Compound & Symmetry & Method & Total magnetic moment per atom [μB per atom] \\
\hline
Sn$_3$MgAs$_2$Br$_2$ & R$\bar{3}$m & r2SCAN+rVV10 & 0.00 \\
Ti$_3$C & Pbcn & DFT-r2SCAN & 0.00 \\
Ta$_3$C & C2/m & DFT-r2SCAN & 0.00 \\
RuZrP$_2$ & Immm & r2SCAN+rVV10 & 0.00 \\